Calculated properties

crystal  symmetry  case  theory  remark  result
Se4Sn3  C2/m  -  r²SCAN+rVV10  doubtful  average volume per atom 26 A^3/atom
Au2MgMn  P4/mmm  -  MACE-MPA-0 (machine-learned potential)  -  C44 54.67 GPa; Poisson's ratio ν_H in the Hill approximation 0.355; speed of sound (longitudinal, polycrystalline) 3.441 km/s; isotropic aggregate V_S 1.631 km/s; θ_D^el 211.1 K
KNaCd2Sb2  P-3m1  (11-20) surface, 9.6 Å film  r²SCAN  -  CBM depth below vacuum 2.9 eV
FePdSb4  P21/c  (010)-oriented surface, 12.7 Å film  HSE  doubtful: it includes the strain energy of another functional's geometry  specific surface energy 0.6 J/m²
AlW  P4/nmm  -  HSE  doubtful: it includes the strain energy of another functional's geometry  formation energy per atom -0.1 eV/atom
Al8Cu2MoW  P312  aluminum-site gallium (next to 6 Al, 3 Cu and 3 W), 1 in 24  HSE  -  electronic density of states near the Fermi level (within about 0.4 eV) 0.430 states/eV per atom
La2MgY  P4mm  -  SevenNet-0 (machine-learned potential)  -  formation energy per atom 0.0 eV/atom
Ni2PdZn3  P4/mmm  (110)-oriented surface, 5.9 Å film  r²SCAN  doubtful  electronic density of states near the Fermi level (within about 0.2 eV) 0.405 states/eV per atom
B4La2Mn5  Fmmm  -  r²SCAN  -  unit-cell edge length a 5.358 Å; cell length b 10.15 Å; cell parameter along the c axis 11.09 Å; mass density 6.563 g/cm^3; average nearest-neighbor distance 2.256 Å; average nearest-neighbor distance around Mn (CN = 4) 2.133 Å
AuNbSe2  P63/mmc  (10-10)-oriented surface, 8.9 Å film  r²SCAN  -  average nearest-neighbor distance 2.493 Å; slab thickness between the outermost nuclei 7.084 Å; minimum nearest-neighbour distance 2.448 Å
Hf2IrNZr  Cmcm  iridium-site tin, 1 in 6  OFR2  -  electronic density of states near the Fermi level (within about 0.4 eV) 0.555 states/eV per atom
SSc2Zr  C2/m  -  r²SCAN  -  electronic density of states near the Fermi level (within about 0.4 eV) 0.937 states/eV per atom; isotropic shear modulus μ (Hill approximation) 23.52 GPa; isotropic Young's modulus in the Voigt–Reuss–Hill (VRH) scheme 64.01 GPa; Poisson's ratio ν_H in the Hill approximation 0.361; speed of sound (longitudinal, polycrystalline) 5.120 km/s; isotropic aggregate V_S 2.389 km/s